compound, symmetry, system, theory, harmonic mean of the directional hole effective masses [m₀]
MgZnSSe, P3m1, at 3 GPa, LDA (VWN), 0.500